Calculated properties

Within r²SCAN, BaAl2S4 in Cccm is found to have a magnetic moment per atom of 0.00 μ_B/atom.
ZrNF in P4/nmm was studied in r2SCAN+D4, where its magnetic moment per atom equals 0.00 μ_B/atom.
Within r²SCAN, Ti6Ga2C5 in P-3m1 is found to have a magnetic moment per atom of 0.00 μ_B/atom.
Ni2OsIr2 in C2/m was studied in r²SCAN, where its magnetic moment per atom equals 0.00 μ_B/atom.
Pd5SbP in P4/mmm was studied in r²SCAN, where its magnetic moment per atom equals 0.00 μ_B/atom.
Th2FeNiI in P-6m2 was studied in r²SCAN (remark: the magnetic order is undecided), where its magnetic moment per atom equals 0.34 μ_B/atom.
Within GGA-PBE, Zr2Fe in I4/mcm is found to have a magnetic moment per atom of 0.00 μ_B/atom.
Within r²SCAN, RbLuBeF6 in P2_1/m is found to have a magnetic moment per atom of 0.00 μ_B/atom.
Within r²SCAN, delafossite CuTaN2 is found to have a magnetic moment per atom of 0.00 μ_B/atom.
Within r²SCAN, Si3As2 in C2/m is found to have a magnetic moment per atom of 0.00 μ_B/atom.
Within r2SCAN+rVV10, VOF3 in Cc is found to have a magnetic moment per atom of 0.00 μ_B/atom.
Within r2SCAN+rVV10, Y2Ni2I in P-6m2 (remark: the magnetic order is undecided) is found to have a magnetic moment per atom of 0.12 μ_B/atom.